Calculated properties

Within r2SCAN meta-GGA, monoclinic IrSnSe (space group P21/c) is found to have an average Sn vibrational frequency ωav of 148 cm⁻¹, an average Ir vibrational frequency ωav of 142 cm⁻¹ and an average Se vibrational frequency ωav of 196 cm⁻¹.
Within r2SCAN meta-GGA, rhombohedral CsAuF6 (cesium hexafluoroaurate) (space group R-3) is found to have an average energy of the polar longitudinal-optic modes of 17 meV.
Within r2SCAN meta-GGA, delafossite ScAgO2 is found to have a max. polar LO freq. of 689 cm⁻¹.
Within r2SCAN meta-GGA, Zr6CoAl2 (space group P-62m) is found to have a slope of ω(P) for the highest-energy phonon of 4.8 cm-1/GPa, a Grüneisen constant of the highest-frequency vibration of 1.68, a minimum mode Grüneisen parameter γ_min (ω ≥ 50 cm-1) of -0.4 and an incompressibility of 109 GPa.